{"formula": "GaHg", "sg": "P213", "case": "-2% uniaxial strain along [001]", "xc": "PBE", "D_calc [g/cm^3]": 9.630, "nearest-neighbor distance averaged over all atoms [Å]": 2.949, "shortest Ga–neighbor distance in the first coordination shell [Å]": 2.949, "longest Ga bond length in the first coordination shell [Å]": 3.683, "average lateral strain [%]": 1.125}
{"formula": "Pt2Pd3Ge2Si3", "sg": "P3m1", "xc": "PBEsol", "D_calc [g/cm^3]": 9.390, "nearest-neighbor distance averaged over all atoms [Å]": 2.450, "lattice parameter a [Å]": 3.684, "c-axis length [Å]": 14.13, "mean distance between the Pd site and its first-shell neighbors [Å]": 2.600}
{"formula": "Pt", "sg": "Fm-3m", "measured": "density 21.45 g/cm³ (native platinum), a = 3.93 Å", "xc": "LDA", "D_calc [g/cm^3]": 22.04, "nearest-neighbor distance averaged over all atoms [Å]": 2.750, "lattice parameter a [Å]": 3.889, "average distance from the Pt site to its 12 nearest neighbors [Å]": 2.750}
{"formula": "TiSiC2", "sg": "#156", "xc": "PBEsol", "D_calc [g/cm^3]": 3.587, "nearest-neighbor distance averaged over all atoms [Å]": 1.929, "lattice parameter a [Å]": 3.197, "c-axis length [Å]": 20.91, "average distance from the Ti site to its 4 nearest neighbors [Å]": 1.997}
{"formula": "Ta3Si5", "sg": "#47", "xc": "r2SCAN", "D_calc [g/cm^3]": 9.306, "nearest-neighbor distance averaged over all atoms [Å]": 2.550, "lattice parameter a [Å]": 3.512, "cell parameter along the b axis [Å]": 3.534, "c-axis length [Å]": 9.822, "mean distance between the Si site and its first-shell neighbors [Å]": 2.921}
{"formula": "SnSiO3", "sg": "#38", "xc": "LDA", "D_calc [g/cm^3]": 5.088, "nearest-neighbor distance averaged over all atoms [Å]": 1.878, "lattice parameter a [Å]": 3.863, "cell parameter along the b axis [Å]": 5.785, "c-axis length [Å]": 5.690, "mean distance between the Si site and its first-shell neighbors [Å]": 1.731}
{"formula": "Bi2O2S (bismuth oxysulphide)", "sg": "#139", "xc": "LDA", "D_calc [g/cm^3]": 9.426, "nearest-neighbor distance averaged over all atoms [Å]": 2.462, "lattice parameter a [Å]": 3.792, "c-axis length [Å]": 11.81, "average distance from the S site to its 20 nearest neighbors [Å]": 3.426}
{"formula": "ScGaO3", "sg": "#161", "xc": "PBE", "D_calc [g/cm^3]": 4.902, "nearest-neighbor distance averaged over all atoms [Å]": 1.980, "lattice parameter a [Å]": 5.230, "c-axis length [Å]": 13.96, "average distance from the Ga site to its 6 nearest neighbors [Å]": 2.053}
{"formula": "Cd2Mg2ZnTe5", "sg": "R3m", "xc": "r2SCAN", "D_calc [g/cm^3]": 4.875, "nearest-neighbor distance averaged over all atoms [Å]": 2.760, "lattice parameter a [Å]": 4.546, "c-axis length [Å]": 55.78, "average distance from the Mg site to its 4 nearest neighbors [Å]": 2.786}
{"formula": "InGa4AlAs6", "sg": "P3m1", "xc": "PBE", "D_calc [g/cm^3]": 4.875, "nearest-neighbor distance averaged over all atoms [Å]": 2.508, "lattice parameter a [Å]": 4.102, "c-axis length [Å]": 20.34, "average distance from the As site to its 4 nearest neighbors [Å]": 2.523}
{"formula": "LiAlS2", "sg": "R-3m", "xc": "LDA", "D_calc [g/cm^3]": 2.676, "nearest-neighbor distance averaged over all atoms [Å]": 2.441, "lattice parameter a [Å]": 3.446, "c-axis length [Å]": 17.75, "average distance from the S site to its 6 nearest neighbors [Å]": 2.482}
{"formula": "HfGeO4 (hafnium germanate)", "sg": "#113", "xc": "PBE", "D_calc [g/cm^3]": 7.769, "nearest-neighbor distance averaged over all atoms [Å]": 1.953, "lattice parameter a [Å]": 4.668, "c-axis length [Å]": 6.181, "average distance from the Hf site to its 6 nearest neighbors [Å]": 2.081}
{"formula": "ZnIrP2", "sg": "#160", "xc": "PBEsol", "D_calc [g/cm^3]": 7.140, "nearest-neighbor distance averaged over all atoms [Å]": 2.270, "lattice parameter a [Å]": 3.759, "c-axis length [Å]": 18.22, "average distance from the Ir site to its 4 nearest neighbors [Å]": 2.256}
{"formula": "InP", "sg": "R-3m", "measured": "InP (F-43m): density 4.81 g/cm³", "xc": "PBE", "D_calc [g/cm^3]": 4.533, "nearest-neighbor distance averaged over all atoms [Å]": 2.415, "lattice parameter a [Å]": 4.201, "c-axis length [Å]": 20.96, "average distance from the In site to its 4 nearest neighbors [Å]": 2.667}
{"formula": "SnSiGe2O8", "sg": "#12", "case": "C2/m ordering, 33% unlike pairs", "xc": "r2SCAN", "D_calc [g/cm^3]": 6.022, "nearest-neighbor distance averaged over all atoms [Å]": 1.843, "lattice parameter a [Å]": 12.54, "cell parameter along the b axis [Å]": 5.830, "c-axis length [Å]": 8.897, "conventional unit cell angle β [deg]": 134.6}
{"formula": "ScIn2P2Bi", "sg": "#187", "xc": "PBE+D3(BJ)", "D_calc [g/cm^3]": 5.123, "nearest-neighbor distance averaged over all atoms [Å]": 2.711, "lattice parameter a [Å]": 4.656, "c-axis length [Å]": 9.418, "average distance from the Bi site to its 5 nearest neighbors [Å]": 2.887}